Computed values

| compound | space group | system | theory | surface formation energy [J/m2] |
|---|---|---|---|---|
| LiBiS2 | Pnma | (100) surface | r2SCAN | 0.4 |